Compound, Symmetry, Functional, Result
tetragonal AsBa4LaS4, I4/m, r2SCAN+rVV10, magnetization M 0.0 μB per atom
tetragonal Cl15Li31MnO8Se, P4mm, r²SCAN, volume per atom 13 Å3/atom